ordered In$_{0.5}$Ga$_{0.5}$As, Ga recoil, CuAu-ordered zinc blende, PKA bonded to 4 As, 144-atom supercell, 0 K, recoil along [-0.61 -1 0.69], 12° from the nearest bond direction, impact parameter 0.5 Å to the As atom 2.4 Å ahead, single trajectory at E$_{PKA}$ = 15.7 eV | r²SCAN molecular dynamics | minimum Ga–In distance reached in the cell: 2.75 Å | In–In distance of closest approach in the simulation cell: 2.76 Å